According to DFT (r2SCAN), BaCoN in Pnma, #62 has a net magnetic moment of 0.00 μB/atom. At the DFT (r2SCAN) level, MnO4V in Imma, #74 shows a calculated least direct gap of 1.08 eV. According to hybrid DFT (HSE06), AlCu3S3 in R-3, #148 has a volume of 15.6 Å³/atom. According to DFT (r2SCAN), CsLiTe2 in I4/mcm, #140 has a formation energy of -0.94 eV/atom. At the DFT (r2SCAN) level, La2Mo5N7O2 in P4/mmm, #123 shows a net magnetic moment of 0.00 μB/atom. According to r²SCAN+U, CoO3Pr in Pnma, #62 has a formation energy of -2.48 eV/atom. According to PBE0, BeF2Li2O in R3m, #160 has a calculated band gap of 10.40 eV. According to the RPA on formation and cohesion (on PBEsol's orbitals), Ge2MgOs in Cmcm, #63 has a formation energy by the RPA of -0.16 eV per atom and a cohesive energy by the RPA of 4.36 eV per atom.